* FrMnInF₆ (space group Imma): r²SCAN+U electron density-of-states effective mass 0.54 m_0, Nc at room temperature 1e+19 per cm³, gap to the next-higher conduction band in the same spin channel 2.60 eV, hole effective mass 32 m_0, hole DOS effective mass 18 m_0, 300 K effective density of valence-band states NV 1.8e+21 per cm³
* Ba₃CeFe₂O₈ (space group P-3m1): r²SCAN+U electron density-of-states effective mass 28 m_0, Nc at room temperature 3.7e+21 per cm³, gap to the next-higher conduction band in the same spin channel 0.06 eV, hole effective mass 8.2 m_0, hole DOS effective mass 9.7 m_0, 300 K effective density of valence-band states NV 7.6e+20 per cm³